Calculated properties

We ran Boltzmann equation in PET-MAD, on a structure that the potential relaxed and DFT didn't, with Ba's mass set to 226 on BaMg2P2 (P-3m1) (temperature: 300, grain: 50, mass of: Ba, mass: 226.0) and found that its direction-averaged κ_L (50 nm grains, 300 K, MLIP phonon BTE, one element's mass altered) is 3.04 W/(m·K).
We ran DFT-r2SCAN on La₅CuGeS₄ (No. 160) and found that its formation enthalpy is -2.0 eV per atom.
When TlBaLaSc₂Se₂S₄ (No. 9) (temperature: 300) is calculated with Boltzmann equation in the hybrid HSE06, the average lattice thermal conductivity at room temperature from the Boltzmann transport equation (HSE06) is 0.64 W/(m·K), the smallest principal value of the HSE06 BTE lattice thermal conductivity tensor at room temperature is 0.44 W/(m·K), the anisotropy factor κ_lat(max)/κ_lat(min) at room temperature from the BTE with the HSE06 hybrid functional is 2.02, the mean fractional phonon linewidth ⟨Γ/ω⟩ at room temperature from HSE06 is 4.0 % and the HSE06 coherence fraction κ_C/(κ_P + κ_C) at room temperature is 39 %.
When GaAl4P5 (Cmc21) is calculated with DFT-HSE06, the computed smallest valence-to-conduction band separation at the same k-point is 2.55 eV and the bandgap calculated with spin–orbit coupling (SOC) is 2.50 eV.